DFT results

[r2SCAN+rVV10] Cu2Hg3S4 (C2/c, #15): shear modulus = 15 GPa, Young's modulus = 40 GPa
[r2SCAN+rVV10] P4O6 (I-43m, #217): shear modulus = 3 GPa, Young's modulus = 8 GPa
[r²SCAN] Nd5Ir2O12 (C2/m, #12): shear modulus = 63 GPa, Young's modulus = 165 GPa
[r²SCAN] Cu2ScO4 (C2/c): shear modulus = 77 GPa, Young's modulus = 203 GPa
[r²SCAN] Ba3Mn2O8 (R-3m, #166): shear modulus = 35 GPa, Young's modulus = 91 GPa
[r²SCAN] wolframite-type ScTaO4 (P2/c): shear modulus = 79.4 GPa, Young's modulus = 209 GPa
[r²SCAN] LiBaSb (Pnma, #62): shear modulus = 20 GPa, Young's modulus = 50 GPa
[r2SCAN+rVV10] La3Sc (Pm-3m, #221): shear modulus = 20 GPa, Young's modulus = 50 GPa
[r²SCAN] Hf8Zr2NiSb5 (I422, #97): shear modulus = 63 GPa, Young's modulus = 162 GPa
[r²SCAN] Hf4BN2 (R-3m, #166): shear modulus = 134 GPa, Young's modulus = 329 GPa
[r²SCAN] LiY3Ga2 (P-3m1, #164): shear modulus = 35 GPa, Young's modulus = 88 GPa
[r²SCAN] Mg2ZnS3 (Fdd2, #43): shear modulus = 25 GPa, Young's modulus = 66 GPa